Computed values

| formula | symmetry | system | functional | result |
|---|---|---|---|---|
| orthorhombic AgPS | Pnma | - | PBEsol | theoretical energy band gap 0.00 eV |
| monoclinic InGaSe3 | Cc | neutral gallium antisite on the indium site, supercell size: 30 atoms | HSE06 | theoretical largest eigenvalue gap in the neighborhood of the Fermi level 1.830 eV; theoretical E_gap (HOMO-LUMO) 1.830 eV |
| monoclinic AuCu2Ag4In2 | Cm | - | r2SCAN | theoretical energy band gap 0.00 eV |
| cubic SrTiO3 | - | cerium-for-strontium substitution, x_Ce = 12.5% | PBEsol | a 3.890 Å; average distance from the dopant site to its 12 nearest neighbors 2.691 Å; relative change in volume per atom -0.101 % |